DFT results

crystal & system & functional & remark & mean bond length ⟨r⟩ of the stretching bonds [Å] \\
\hline
hydroxylated α-cristobalite SiO$_{2}$(101) (single silanols, 4.9 OH/nm²) & band of the O-H stretch of hydrogen-bonded OH bonded to Al and Si (one mode per cell) at the reacting site after the step O-SiMe3* + AlCl3 → O-AlCl2* + SiMe3Cl (earlier: SiMe3(NMe2) binds at O-H and loses NMe2 as HNMe2), supercell cross-section 1.6 nm² & DFT (PBEsol) & the product may have lower forms & 1.029 \\